formula, case, functional, remark, result
gas-phase addition of Si2H6 to MoO2F2 to form MoO(SiH3O)(SiH3)F2, -, CCSD(T)//ωB97X-D3(BJ), "not checked against measurements; its basis overbinds saddles with such heavy atoms, so the barrier is probably too low", singlet TS enthalpy relative to isolated reactants (T = 298 K) 115.8 kJ mol⁻¹
gas-phase reaction InMe2(NHtBu) → InMe2(NH2) + Me2C=CH2, -, ωB97M-V//PBE0-D3(BJ), not checked against measurements, "enthalpy of activation, ΔH‡, at T = 298 K for one step 268.7 kJ mol⁻¹; activation Gibbs energy ΔG‡ at 298 K and 1 bar for a single step 267 kJ mol⁻¹; activation Gibbs energy ΔG‡ at 500 K and 1 bar for a single step 267 kJ mol⁻¹; activation Gibbs energy ΔG‡ at 700 K and 1 bar for a single step 267 kJ mol⁻¹"
the gas-phase protolysis IrF6 + CH3CH(CH3)OH → Ir(CH3CH(CH3)O)F5 + HF, -, PW6B95-D3(BJ)//ωB97X-D3(BJ), the same calculation in ωB97M-V missed its lab check on activation energies; strong spin-orbit coupling is left out, enthalpy change from separated reactants to the quartet-path TS at 298 K 81.0 kJ mol⁻¹
reaction of SiHCl3 with H2O2 to form SiCl3OOH and H2 in the gas phase, -, r²SCAN-D4//ωB97X-D3(BJ), the same calculation in ωB97M-V missed its lab check on activation energies, singlet TS enthalpy relative to isolated reactants (T = 298 K) 112.8 kJ mol⁻¹
abstraction Al(CH3)2Cl(g) + CH3(g) → Al(CH3)2(g) + CH3Cl(g), -, PW6B95-D3(BJ)//ωB97X-D3(BJ), the same calculation in ωB97M-V missed its lab check on activation energies; the saddle lies below the separated products, enthalpy barrier at 298 K with respect to the free reactants on the doublet potential energy surface 134.3 kJ mol⁻¹
bimolecular oxidative-addition reaction between IrCl(CO)2(g) and SiH2Cl2(g) producing Ir(SiH2Cl)Cl2(CO)2(g), -, r²SCAN-D4//ωB97X-D3(BJ), the same calculation in ωB97M-V missed its lab check on activation energies, singlet TS enthalpy relative to isolated reactants (T = 298 K) -37.5 kJ mol⁻¹
gas-phase reaction Sc(OtBu)3 → Sc(OH)(OtBu)2 + Me2C=CH2, -, CCSD(T)//PBE0-D3(BJ), not checked against measurements, "enthalpy of activation, ΔH‡, at T = 298 K for one step 275.9 kJ mol⁻¹"
the gas-phase ligand exchange Zn(C2H5)2 + Si2H6 → ZnH(C2H5) + CH3CH2SiH2SiH3, -, PW6B95-D3(BJ)//ωB97X-D3(BJ), not checked against measurements, singlet TS enthalpy relative to isolated reactants (T = 298 K) 112.4 kJ mol⁻¹
gas-phase protolysis Rh(acac)(cod) + HCl → Rh(cod)Cl + Hacac, "Hacac: acetylacetone (enol), acac: acetylacetonate, cod: 1,5-cyclooctadiene", PW6B95-D3(BJ)//ωB97X-D3(BJ), the same calculation in ωB97M-V missed its lab check on activation energies; the saddle lies below the separated products, singlet TS enthalpy relative to isolated reactants (T = 298 K) 21.6 kJ mol⁻¹
the gas-phase reaction AlCl2(NEt2) → AlHCl2 + EtN=CHMe, -, ωB97M(2)//PBE0-D3(BJ), not checked against measurements; the saddle lies below the separated products, "enthalpy of activation, ΔH‡, at T = 298 K for one step 143.3 kJ mol⁻¹"
gas-phase reaction WOF4 + SiH4 → W(O)HF3 + SiH3F, -, ωB97M-V//PBE0-D3(BJ), not checked against measurements, "one-step enthalpic barrier at 298 K, measured from the isolated reactants 98.2 kJ mol⁻¹; Gibbs free energy of activation at 298 K and 1 bar (one step, relative to separated reactants) 139 kJ mol⁻¹; Gibbs free energy of activation at 500 K and 1 bar (one step, relative to separated reactants) 167 kJ mol⁻¹; Gibbs free energy of activation at 700 K and 1 bar (one step, relative to separated reactants) 196 kJ mol⁻¹"
gas-phase reaction TaEt5 + H2O → TaEt4(OH) + C2H6, -, ωB97M-V//PBE0-D3(BJ), not checked against measurements; the barrier from the reactants' complex may be much higher, "one-step enthalpic barrier at 298 K, measured from the isolated reactants 13.5 kJ mol⁻¹; Gibbs free energy of activation at 298 K and 1 bar (one step, relative to separated reactants) 60 kJ mol⁻¹; Gibbs free energy of activation at 500 K and 1 bar (one step, relative to separated reactants) 92 kJ mol⁻¹; Gibbs free energy of activation at 700 K and 1 bar (one step, relative to separated reactants) 123 kJ mol⁻¹"
the gas-phase oxidative addition Pt(CH3)2 + H2O → PtH(CH3)2(OH), -, PW6B95-D3(BJ)//ωB97X-D3(BJ), the same calculation in ωB97M-V missed its lab check on activation energies, singlet TS enthalpy relative to isolated reactants (T = 298 K) 78.1 kJ mol⁻¹
gas-phase formation of BCl2I and SiH2ClI from BCl3 and SiH2I2 via ligand exchange, -, r²SCAN-D4//ωB97X-D3(BJ), not checked against measurements, singlet TS enthalpy relative to isolated reactants (T = 298 K) 118.0 kJ mol⁻¹
the gas-phase addition Ta((CH3)3CN)(N(CH3)2)3 + CH3OH → Ta((CH3)3CNH)(N(CH3)2)3(CH3O), -, r²SCAN-D4//ωB97X-D3(BJ), not checked against measurements, singlet TS enthalpy relative to isolated reactants (T = 298 K) -11.8 kJ mol⁻¹
gas-phase reaction SnH3(iPr) → SnH4 + propene, -, ωB97M(2)//PBE0-D3(BJ), not checked against measurements, "enthalpy of activation, ΔH‡, at T = 298 K for one step 352.3 kJ mol⁻¹"